Simulation summary

Calculations on the reaction HfCl4 → HfCl3* + Cl* at a full inhibitor layer of 2,2,6,6-tetramethyl-3,5-heptanedione (enol) (bound by Hthd → C11H19O2* + ½ H2; 1.3 per nm²), less one molecule per cell, on pristine Cu(111) (1.48 nm² cell, gas at 10 Pa) with transition-state theory on optB88-vdW//r²SCAN+rVV10 (remark: not checked against measurements; the product can fall back, so it assumes a further step that takes 1 s; with estimated vibrations) yield a log10 of the net turnover frequency in s⁻¹ at 150 °C, neglecting competing reactions of -0.5, a log10 of the net turnover frequency in s⁻¹ at 250 °C, neglecting competing reactions of -2.2 and a log10 of the net turnover frequency in s⁻¹ at 350 °C, neglecting competing reactions of -3.7.
Calculations on a surface Si atom (bonded to 2 Si and 4 Ti, and to Si of the adsorbate; 0.1 Å below the adsorbate-free surface's top heavy atom) beside intact adsorbed SiF4 on bare C54-TiSi2(001) (coverage 0.64 per nm²) with r²SCAN on r²SCAN+rVV10 geometries (remark: the thin slab distorts; the surface is metastable, as it has a lower form; a bond of the surface opens) yield a Bader charge on Si in the ground state of -0.44 e and a Bader charge on Si in the core-hole state, including the charge of the hole of -1.35 e.
Calculations on vacancy-compensated Dy-doped Pca2₁ Hf₀.₅Zr₀.₅O₂, Dy on 6.25% of cation sites and vacancies on 1.56% of O sites (stress-free, one quasi-random Hf15Zr15Dy2O63 cell) with r²SCAN+rVV10 (remark: not checked against measurements) yield a mean electronic dielectric constant of 4.83.
Calculations on an isolated pair of neutral Na and Re atoms (lowest electronic state found, relative to the separate atoms) with scalar-relativistic r²SCAN (remark: not checked against measurements) yield an interaction energy ΔE_int at 0.6 Å of 654.8 eV, an interaction energy ΔE_int at 0.7 Å of 376.6 eV and an interaction energy ΔE_int at 0.8 Å of 231.2 eV.
Calculations on the reaction Si-C + HF → Si-F + H-C of one molecule with one Si-C bond in hydrogenated amorphous silicon carbonitride (SiCN:H) with 39% H (modelled as Si36N22C28H54) (at one 1.85 Å bond picked as typical, with the attacked Si bonded to 1 H, 1 N and 2 C, and the leaving C to 1 H and 3 Si at angles of 106°, 110° and 116° to the bond) with PBE0-D3(BJ) on r²SCAN+rVV10 geometries (remark: barely checked against measurements; the glass is a bond-switching model; probably about 0.2 eV too low, to judge by coupled cluster on molecules) yield an E(TS) − E(free molecule) − E(empty glass) of 1.87 eV and a transition-state energy above the molecule's lowest state beside the bond of 2.50 eV.
Calculations on the aqueous conversion of [Cu(C6H5O7)(H2O)3]⁻ (octahedral, doublet, ligand bound by 1 alcohol OH and 2 carboxyl O, protonated at coordinated alcohol O) to [Cu(C6H5O7)(H2O)2]⁻ (square pyramidal, doublet, ligand bound by 1 alcohol OH and 2 carboxyl O, protonated at coordinated alcohol O) (balanced by liquid water; ligand, in any protonation state: citrate) with ωB97M-V/SMD//B3LYP-D4 with no outer waters (remark: not checked against measurements) yield a Gibbs energy change under standard-state conditions at 25 °C of -0.7 kJ mol⁻¹.
With r²SCAN+rVV10, we obtain for a freestanding Hf₀.₅Zr₀.₅O₂ membrane with (111) faces and 3 cation layers, derived from the polar oIII polymorph (Pca2_1) (polar axis c, Hf and Zr in alternate planes, with 1 × (OH⁻ added on the positive face and H⁺ added on the negative face) per 45 Å² cell) (remark: the same calculation in HSE06 missed its lab check; sensitive to the arrangement of H; the k-mesh can miss a band edge) an IE from the bulk valence band edge (P⁺ face) of 6.98 eV and a bulk-referenced ionization potential of the negatively polarized surface of 6.56 eV.
Calculations on Bi3 cluster on Mo(110) (lowest form found, unreacted with the surface) with RPBE (remark: the same calculation in r2SCAN+rVV10 missed its lab check) yield an energy released per atom when isolated adatoms aggregate into the cluster (positive if exothermic) of -0.12 eV, an energy to remove one atom from the cluster as an isolated adatom of -0.23 eV and a mean adsorption energy per atom relative to free atoms (positive = exothermic) of 3.62 eV.
With r²SCAN+rVV10, we obtain for one H2 molecule in amorphous-phase GeS₂ (at one cell's bottleneck, centred 2.47 Å from the nearest atom of the undisturbed glass, closest contact H to S 2.48 Å) (remark: not checked against measurements; a learned potential made the glass) a permeation activation energy E_P (maximum along the most favorable pathway through the glass, measured from the free gas) of 0.20 eV, an activation energy for diffusion, from the most stable site to the top of the easiest path through the glass of 0.30 eV and a ΔZPE (permeation barrier) of 0.08 eV.
Calculations on N on As's site in cubic BAs in F-43m (charge -1, 1 unpaired electron, N relaxed off the site, no free-carrier scattering, 1e20 defects/cm³) with HSE06 (partly with r²SCAN force constants) + T-matrix and Boltzmann transport (remark: the same calculation in r2SCAN missed its lab check on dopants that give free carriers; leaves out scattering by the defect's spin or reorientation; from a small supercell, whose images affect the defect strongly) yield a lattice thermal conductivity κ_L at 300 K for a boundary mean free path of 20 nm of 18.3 W/mK, a lattice thermal conductivity κ_L at 300 K for a boundary mean free path of 100 nm of 45.7 W/mK and a lattice thermal conductivity κ_L at 300 K for a boundary mean free path of 1000 nm of 85.8 W/mK.
Calculations on an O atom (neighbours Ga at 1.81 Å (which has 5 O), Zn at 1.92 Å (4 O), Zn at 1.93 Å (4 O); 3.36 Å from the defect) at an O vacancy (charge 0; the missing O was bonded to 2 In and 1 Ga; nearest metals Ga at 1.2 Å, In at 1.8 Å, In at 2.6 Å, Ga at 3.3 Å and Zn at 3.6 Å) in low-density amorphous InGaZnO₄ (5.53 g/cm³) with r²SCAN ΔSCF (remark: not checked against measurements; a learned potential made the glass) yield a ΔBE(O 1s) relative to the O mean in the defect-free film of -1.12 eV.
Calculations on the gas-phase dissociative electron attachment e⁻ + HfOI → HfI + O⁻ with PBE0-D3(BJ)//ωB97X-D3(BJ) (remark: not checked against measurements) yield a thermochemical threshold at 0 K of 6.31 eV.
Calculations on gaseous Mn(CO)4 (name: tetracarbonylmanganese) with PBE0-D3(BJ)//ωB97X-D3(BJ) (remark: not checked against measurements; the double hybrid and the other functionals disagree) yield an anion vertical detachment energy of 2.59 eV.
With r²SCAN + a Boltzmann size-effect model, we obtain for IrO₂ in #136 ((101) top surface, current in that plane and perpendicular to [010], single crystal with fully diffuse surfaces) (remark: not checked against measurements; its bulk resistivity comes from a calculation that missed its lab check) a thin-film resistivity at 295 K and 5 nm thickness of 19.8 μΩ-cm, a thin-film resistivity at 295 K and 10 nm thickness of 14.6 μΩ-cm and a thin-film resistivity at 295 K and 20 nm thickness of 11.7 μΩ-cm.
With scalar-relativistic r²SCAN, we obtain for an isolated pair of neutral He and Kr atoms (lowest electronic state found, head-on collision, by centre-of-mass energy) (remark: this method missed its lab check on noble gases' repulsion below 80 eV) a classical turning point at 1000 eV of 0.2414 Å and a classical turning point at 3000 eV of 0.1377 Å.
Calculations on the reaction O-H* + MoF6 → O-MoF5* + HF on amorphous Ta₂O₅ surface bearing 4.7 OH groups per nm² (1.27 nm² cell) with rev-vdW-DF2//r²SCAN+rVV10 (remark: r2SCAN+rVV10 missed its lab check on barriers; a lower path may exist; a proton moves first, over the path's highest saddle; one patch of a glass that a learned potential made; the slab has a lower form) yield a transition-state energy of a proton's move on adsorption (relative to the separated reactants) of -0.60 eV.
With RPBE//rev-vdW-DF2, we obtain for Co(CH₂CHCH₂)(CO)* → Co(CH₂CHCH₂)* + CO* on Al/Co-terminated CoAl(110) (remark: the program warned about an electronic state) an activation energy (E_a) relative to the adsorbed reactant state of 0.05 eV.
With RPBE, we obtain for an ordered alloy with Sn on 1 of 8 Al sites in AlN in P63mc (wurtzite structure, neutral Al7SnN8 cell of symmetry P3m1, in shear on (10-10) along [-12-10], other stresses relaxed) a true stress in shear at 1.4% strain of 0.93 GPa, a true stress in shear at 3.5% strain of 2.75 GPa, a true stress in shear at 7% strain of 5.96 GPa, a true stress in shear at 10.5% strain of 8.99 GPa, a true stress in shear at 14% strain of 11.7 GPa and a true stress in shear at 17.5% strain of 13.8 GPa.
With LAK on r²SCAN geometries, we obtain for a Zn atom (with a share of the trapped electrons; neighbours O at 2.02, 2.03 and 2.22 Å; nearest metal Zn at 2.36 Å; 3.41 Å from the defect) at interstitial H (charge -1; as a hydroxyl; nearest metals Zn at 2.5 Å, Zn at 2.5 Å, Zn at 2.6 Å, Zn at 2.8 Å and Zn at 3.0 Å) in amorphous In-Ga-Zn oxide (In:Ga:Zn = 1:3:6) (remark: such values missed their lab check; a learned potential made the glass; it may ionize in a larger cell; metals trap two of the electrons, and in HSE06 such forms are almost never as stable as charge +1) a ⁶⁷Zn quadrupolar coupling constant C_Q of -24.5 MHz and a η (EFG) of 0.71.
With optB88-vdW//rev-vdW-DF2, we obtain for the reaction CH₂C(C)C(C)CH₂O* + O* → CH₂C(C)C(C)CHO* + OH* on the Ru(0001) surface (remark: the same calculation in rev-vdW-DF2 missed its lab check) a reaction barrier referenced to the separately adsorbed reactants of 1.81 eV.
With ωB97M-V/C-PCM//B3LYP-D4, we obtain for the aqueous oxidation of the Ge-Ge bond of Ge(GeH3)(OH)2-GeH3 (a cluster model of germanium) by peracetic acid with HF (3 further explicit waters, etchant at 1 mol/L, its parts already together, multistep oxidation) (remark: this method missed its lab check; B3LYP-D4 and ωB97M-V disagree, so the saddle may be misplaced; probably too high, as this functional overestimates saddles with a long O-O bond; ωB97M-V's barriers for Ge and SiGe are far above those from measured etch rates) a ΔG‡ at 25 °C (maximum rise in G from the reactants or any prior minimum) of 93.8 kJ mol⁻¹ and a log10(k_Eyring/s⁻¹) per bond at 25 °C with 1 mol/L pre-associated etchant of -3.6.
Calculations on an O vacancy (charge 0; 0.3 Å into the Si from the interface; nearest its centre are Si at 1.4 Å, Si at 1.5 Å and O at 2.5 Å) in a stack of SiO2 on Si(001) under 1.5% biaxial tension with PBEsol on HSE06 geometries (remark: atoms' shifts narrowly missed their lab check; one small model of the interface) yield a mean initial-state Si 2p core-electron binding energy shift (ΔCEBE) induced by the defect on 2 atoms lying 3.3 Å from its centre of 0.09 eV, a defect-induced initial-state O 1s CLS of a single atom at 3.4 Å from the centre of the defect of 0.05 eV, a defect-induced initial-state Si 2p CLS of a single atom at 3.7 Å from the centre of the defect of -0.05 eV, a defect-induced initial-state Si 2p CLS of a single atom at 3.9 Å from the centre of the defect of -0.05 eV, a defect-induced initial-state Si 2p CLS of a single atom at 4.0 Å from the centre of the defect of -0.01 eV and a mean initial-state Si 2p core-electron binding energy shift (ΔCEBE) induced by the defect on 2 atoms lying 4.1 Å from its centre of 0.08 eV.
With PBE0-D3(BJ), we obtain for gaseous CrO2(NMe2)2 a permanent dipole moment of 4.50 D, a HOMO eigenvalue of -6.30 eV, a computed HOMO–LUMO gap of 4.01 eV, a zero-point vibrational energy of 450.3 kJ mol⁻¹, an entropy at 298 K and standard pressure of 448 J/(mol K) and a strongest infrared absorption peak, harmonic wavenumber of 2994 cm⁻¹.
With transition-state theory on optB88-vdW//r²SCAN+rVV10, we obtain for the reaction SiMe3(NMe2) → SiMe3* + NMe2* (SiMe3(NMe2) = (dimethylamino)trimethylsilane) on bare NiSi(010), in the setting Pnma, whose b is the shortest axis (1.13 nm² cell, gas at 10 Pa) (remark: r2SCAN+rVV10 missed its lab check on sticking probabilities; the slab has a lower form) a log10 of the rate constant from the adsorbed state in s⁻¹ at 250 °C of 2.1.
Calculations on a Ga atom (bonded to 4 O at 1.84 to 1.90 Å) in amorphous ternary oxide containing gallium and zinc in a mole ratio of 2 to 1 (defect-free, quenched sample 1) with HSE06 on r²SCAN geometries (remark: such values missed their lab check; a learned potential made the glass) yield a NQCC C_Q for Ga-71 of 16.8 MHz.
With LDA on r²SCAN+rVV10 geometries, we obtain for a freestanding HfO₂ membrane with (011) faces and 8 cation layers, derived from the polar oIII polymorph (Pca2_1) (polar axis c, with 1 × (O²⁻ added on the positive face and O²⁻ taken off on the negative face) per 37 Å² cell) (remark: not checked against measurements) an E_rel of the parent crystal (reference: bulk monoclinic P21/c) of 48.6 meV per cation.
With PBEsol, we obtain for vacancy-compensated La-doped Pca2₁ ZrO₂, La on 12.5% of cation sites and vacancies on 3.12% of O sites ((111) film at 0% biaxial strain, one quasi-random Zr28La4O62 cell) (remark: not checked against measurements; the polar phase is strongly distorted) an a of 5.254 Å, a lattice parameter b of 5.130 Å and a unit-cell parameter c of 5.187 Å.
Calculations on the gas-phase dissociative ionization e⁻ + B(NMe3) → B + NMe3⁺ + 2 e⁻ with PBE0-D3(BJ)//ωB97X-D3(BJ) (remark: not checked against measurements) yield a thermochemical threshold at 0 K of 8.64 eV.
Calculations on Na in an interstitial position in GaAs (charge +1, no free-carrier scattering, 1e20 defects/cm³) with PBEsol (partly with r²SCAN force constants) + T-matrix and Boltzmann transport (remark: the same calculation in r2SCAN missed its lab check on dopants that give free carriers; the defect's scattering is probably a little low) yield a phonon thermal conductivity at 300 K including only the defect's force-constant perturbation and not its mass of 28.0 W/mK.
Calculations on H2 adsorbed on amorphous Si3N4 with 4.3 NH2 and 4.3 NH per nm², carrying the product of Mo(C6H6)2 → Mo(C6H6)* + C6H6 (1.16 nm² cell, gas at 10 Pa) with transition-state theory on HSE06-D3(BJ)//r²SCAN+rVV10 (remark: not checked against measurements; includes a rearrangement of the surface; one patch of a glass that a learned potential made; the adsorbed molecule has a nearly broken bond; the precursor's own reaction is doubtful; the slab has a lower form) yield a log10(θ) at adsorption-desorption equilibrium for the intact molecule, 250 °C, reactions ignored of -9.0.
Calculations on a defect pair of F substituting for O and Cl substituting for O in alpha-Al₂O₃ (charge 0, atom: Cl with 4 Al at 2.18 to 2.34 Å, 9 O at 2.65 to 2.81 Å and 1 F at 2.67 Å, part of the defect) with r²SCAN ΔSCF (remark: such values missed their lab check, which had only other elements) yield a ΔE_B(Cl 2p) relative to Cl_O (q = +1) of -0.55 eV, an initial-state Cl 2p binding-energy shift with respect to the Cl_O defect with charge +1 of -0.38 eV and a Cl 2p XPS shift due to final-state effects (referenced to chlorine substituting for oxygen in the +1 charge state) of -0.17 eV.
With HSE06 on r²SCAN geometries (VASP), we obtain for interstitial H at the extrinsic stacking fault on (111) in Ge in Fd-3m (charge +1) (remark: not checked against measurements) an E_seg at the lowest-energy site in or beside the fault (negative means bound) of -0.085 eV.